Calculated properties

single layer SnSiTe2 of SnS type (upper: Si and Te, lower: Sn and Te), lowest form kept from a search in a 2×2 cell, on the polar form's lattice, space group P1 / r2SCAN+rVV10 (remark: not checked against measurements; only roughly relaxed, and may have returned to the polar or another known form) / energy measured from that of the polar phase 15.00 meV per 4-atom cell / magnitude of the electrostatic potential step across it 0.53 V / thickness d (outermost atomic plane to outermost atomic plane) 2.90 Å
SnS-structured monolayer GeS, at -2% strain along the zigzag axis with the other axis held, in a form that is relaxed from a start with the two planes slid opposite ways, and the metals close together between the chalcogens, on the polar form's lattice / PBEsol (remark: not checked against measurements) / energy measured from that of the polar phase 52.29 meV per 4-atom cell
an SnS-type monolayer of SnGeSSe (Ge and S above, Sn and Se below), second-lowest form kept from a search in a 2×2 cell, on the polar form's lattice, space group P1 / r2SCAN+rVV10 (remark: not checked against measurements; only roughly relaxed, and may have returned to the polar or another known form) / energy measured from that of the polar phase 12.00 meV per 4-atom cell / magnitude of the electrostatic potential step across it 0.47 V / thickness d (outermost atomic plane to outermost atomic plane) 3.31 Å
SnS-type Janus monolayer Si2STe having Si–S atoms on the top face and Si–Te atoms on the bottom face, in a form with no polar shift, on the polar form's lattice / HSE06 on r2SCAN+rVV10 geometries (remark: not checked against measurements) / energy measured from that of the polar phase 804.30 meV per 4-atom cell
SnS-type SnSiSeTe monolayer in which Si and Se sit on the upper side and Sn and Te on the lower side, in a form with the polar displacement turned along the zigzag axis, on the polar form's lattice / PBEsol (remark: not checked against measurements; the gap closes away from the polar form, so it's sensitive to the k-mesh) / energy measured from that of the polar phase 247.45 meV per 4-atom cell
SnS-type SnGeSeTe monolayer in which Ge and Te sit on the upper side and Sn and Se on the lower side, in a form with no polar shift, on the polar form's lattice / PBEsol (remark: not checked against measurements) / energy measured from that of the polar phase 2.92 meV per 4-atom cell
an SnS-type monolayer of SiGeS2 (Si and S above, Ge and S below), in a form that is relaxed from a start with the two planes slid opposite ways, and the metals close together between the chalcogens, on the polar form's lattice / PBEsol (remark: not checked against measurements; the gap closes away from the polar form, so it's sensitive to the k-mesh) / energy measured from that of the polar phase -410.51 meV per 4-atom cell
an SnS-type monolayer of PbGeTe2 (Ge and Te above, Pb and Te below), in a form with no polar shift, on the polar form's lattice / HSE06 on r2SCAN+rVV10 geometries (remark: not checked against measurements) / energy measured from that of the polar phase 150.58 meV per 4-atom cell
an SnS-type monolayer of PbTe, in a form with no polar shift, on the polar form's lattice / PBEsol (remark: not checked against measurements; it has no polar well) / energy measured from that of the polar phase 0.00 meV per 4-atom cell
SnS-type PbGeSSe monolayer in which Ge and S sit on the upper side and Pb and Se on the lower side, in a form with the polar displacement along the diagonal, on its own relaxed lattice / LDA (remark: not checked against measurements) / energy measured from that of the polar phase 31.51 meV per 4-atom cell
an SnS-type monolayer of SiGeSeTe (Si and Se above, Ge and Te below), in a form with no polar shift, on its own relaxed lattice / r2SCAN+rVV10 (remark: not checked against measurements; the gap closes away from the polar form, so it's sensitive to the k-mesh) / energy measured from that of the polar phase 208.46 meV per 4-atom cell
an SnS-type monolayer of SnSiSSe (Si and Se above, Sn and S below), second-lowest form kept from a search in a 2×2 cell, on the polar form's lattice, space group P1 / r2SCAN+rVV10 (remark: not checked against measurements; the gap closes away from the polar form, so it's sensitive to the k-mesh; only roughly relaxed, and may have returned to the polar or another known form) / energy measured from that of the polar phase -99.00 meV per 4-atom cell